| formula | symmetry | functional | refraction index | n_max − n_min |
|---|---|---|---|---|
| thallium hexafluorogermanate (Tl2GeF6) | Fm-3m | r²SCAN, of the electrons alone, at long wavelengths | 1.617 | 0.000 |
| KLiSiF6 | P312 | r²SCAN, of the electrons alone, at long wavelengths | 1.336 | 0.005 |